amorphous In-Ga-Zn-O (In:Ga:Zn = 1:1:4), Ga atom (bonded to 5 O; to 4 O without the defect; 2.71 Å from the defect) at interstitial H (charge -1; as a hydroxyl; nearest metals Zn at 2.4 Å, Ga at 2.6 Å, Zn at 2.6 Å, Ga at 2.7 Å and Zn at 2.8 Å)
functional: DFT (r2SCAN)
remark: not checked against measurements; a learned potential made the glass; the structure isn't a minimum in HSE06; it may ionize in a larger cell; metals trap two of the electrons, and in HSE06 such forms are almost never as stable as charge +1; includes a lasting rearrangement of the glass; without the cell's charged background, about 0.2 eV higher per unit of positive charge; with the core hole its sign may differ
initial-state Ga 1s core-level shift (CLS) from the mean Ga binding energy in the defect-free film: 0.17 eV
Ga 1s binding energy shift without final-state effects, relative to the same atom in the absence of the defect: 0.13 eV